Au8Ag3 (space group C2/m) by DFT (PBEsol) -> lowest optical-branch frequency at the BZ center (negative for an imaginary mode) 41.59 1/cm
Zr3Ru2Pt (space group No. 123), +3% equibiaxial strain in (001) by PET-OMat-S (machine-learned potential) -> atomic volume 18.2 Å^3/atom
CrMn2Pd (space group No. 225), cell parameters taken from CrMn2Ni by DFT (PBEsol) (remark: doubtful) -> density of states N(E) averaged over approximately E_F ± 0.2 eV 1.106 states/eV per atom, avg. Fermi velocity v_F 2.352 10⁵ m/s, spin polarization P close to the Fermi level -40.78 %, elastic stiffness c11 277.7 GPa, elastic stiffness c12 296.5 GPa, elastic stiffness c44 124.1 GPa
CrCu2ZnN (space group No. 123), -4.5% equibiaxial strain in (001), other strain components zero by DFT-LDA -> strain energy 67.07 meV per atom, average in-plane stress (σ_xx + σ_yy)/2 (tensile > 0) -25.00 GPa
Sr2CrTaO6 (space group No. 127), FM ordering by WC (remark: doubtful: it includes the strain energy of another functional's geometry) -> formation energy per atom -3.02 eV atom⁻¹
Ca2NiAu3Ga4 (space group No. 115) by HSE06 hybrid DFT -> density of states N(E) averaged over approximately E_F ± 0.2 eV 0.357 states/eV per atom
YAlTa2O8 (space group No. 3) by r2SCAN meta-GGA -> absorption edge at α = 10 μm⁻¹ 4.850 eV, reflectivity at 589 nm 13.65 %, index of refraction at 589 nm 2.172, 589 nm extinction coefficient 0.000, index of refraction at 193 nm 2.289, 193 nm extinction coefficient 1.331
Au4Ni (space group I4/mmm) by DFT-LDA -> density of states N(E) averaged over approximately E_F ± 0.2 eV 0.466 states/eV per atom
HfSnO4 (space group No. 6) by r2SCAN meta-GGA (remark: doubtful: the cells may differ in a second way, such as a distortion that only some of them made, so their differences needn't come from the stated change) -> orientationally averaged effective hole mass (harmonic average) 1.425 m0
LaPS (space group No. 62), +1.5% [100] uniaxial strain by PET-MAD-S 1.6 (machine-learned potential) -> strain energy 1.712 meV per atom, axial stress under uniaxial loading (tensile positive) 1.524 GPa
C24H10F24N10Rh2 (space group No. 2) by vdW-DF-cx (remark: doubtful: it includes the strain energy of another functional's geometry) -> formation energy per atom -0.83 eV atom⁻¹
CdSnAs2 (space group No. 40), -0.75% equibiaxial strain in (001) by r2SCAN meta-GGA -> longest center-to-vertex distance in the Sn coordination polyhedron 2.719 Å, ε_zz (z normal to the (001) plane) 0.928 %
CoPtAl2 (space group P21) by DFT (PBEsol) -> atomic volume 13.2 Å^3/atom
C12H10CuN12 (space group No. 2) by r2SCAN+D3(BJ) -> formation energy per atom 0.04 eV atom⁻¹
InSnSb (space group F-43m) by vdW-DF-cx -> formation energy per atom 0.18 eV atom⁻¹
Pb2RuTaO6 (space group No. 123), +2% equibiaxial strain in (110) by r2SCAN+rVV10 -> magnetic moment per atom 0.10 Bohr magnetons per atom